In3AlAs4 (R3m), +2.4% uniaxial strain along [11-20] by SOGGA (remark: without LO-TO splitting) -> maximum zone-center phonon frequency (no LO-TO splitting) 350 cm⁻¹
orthorhombic AlBGaP3 (No. 44), in the GaAlBAs3 lattice by DFT-PBEsol (remark: without LO-TO splitting) -> maximum zone-center phonon frequency (no LO-TO splitting) 577 cm⁻¹
monoclinic PbSSeSn (No. 10), -1.5% axial strain along [100] at fixed cross-section by DFT-PBEsol (remark: without LO-TO splitting) -> maximum zone-center phonon frequency (no LO-TO splitting) 205 cm⁻¹
tetragonal Al2InW (No. 139) by DFT-HSE06 (remark: without LO-TO splitting) -> maximum zone-center phonon frequency (no LO-TO splitting) 315 cm⁻¹
tetragonal CuGe2PdSr (No. 119) by DFT-HSE06 (remark: without LO-TO splitting) -> maximum zone-center phonon frequency (no LO-TO splitting) 198 cm⁻¹
tetragonal Se4Tl2Zn (No. 121) by DFT-PBEsol (remark: without LO-TO splitting) -> maximum zone-center phonon frequency (no LO-TO splitting) 204 cm⁻¹
tetragonal Nb2Ta3Zn (No. 123) by SevenNet-l3i5 (machine-learned potential) (remark: without LO-TO splitting) -> maximum zone-center phonon frequency (no LO-TO splitting) 194 cm⁻¹
Cr6O (P-31m) by DFT-HSE06 (remark: without LO-TO splitting) -> maximum zone-center phonon frequency (no LO-TO splitting) 595 cm⁻¹
trigonal InRb2S4Sc (No. 164) by DFT-r2SCAN (remark: without LO-TO splitting) -> maximum zone-center phonon frequency (no LO-TO splitting) 348 cm⁻¹
tetragonal CoGaMg (No. 107) by DFT-r2SCAN (remark: without LO-TO splitting) -> maximum zone-center phonon frequency (no LO-TO splitting) 314 cm⁻¹
tetragonal In2TaTi3 (No. 123), at 7.5 GPa by MACE-MPA-0 (machine-learned potential) (remark: without LO-TO splitting) -> maximum zone-center phonon frequency (no LO-TO splitting) 249 cm⁻¹
orthorhombic ordered LaBr2I0.5Cl0.5 (No. 38), under +2.4% shear between [010] and [100] by DFT-r2SCAN (remark: without LO-TO splitting) -> maximum zone-center phonon frequency (no LO-TO splitting) 214 cm⁻¹